DFT results

We ran MACE-MPA-0+D3(BJ) (machine-learned potential) on a neutral Sn-on-Se antisite (site 2 of 3) in Hf3SnSe8 in P2/m (24-atom cell, from the pure elements) and found that its formation energy is 1.49 eV. We ran DFT (PBEsol) on a neutral Rh interstitial in YRhPtSi2 in I-4m2 (25-atom cell, from the pure elements) and found that its formation energy is 1.89 eV. When a neutral Se-on-S antisite (next to 1 Mo and 2 Ta) in TaMoS2Se2 in Pmc21 (24-atom cell, from the pure elements) is calculated with N12 (remark: doubtful: it includes the strain energy of another functional's geometry), the formation energy is 0.32 eV. When a neutral La vacancy (next to 4 Ga and 4 Zn) in GaZn2La3 in Cmmm, no. 65 (24-atom cell, from the pure elements) is calculated with PET-MAD-S 1.6 (machine-learned potential), the formation energy is 0.93 eV.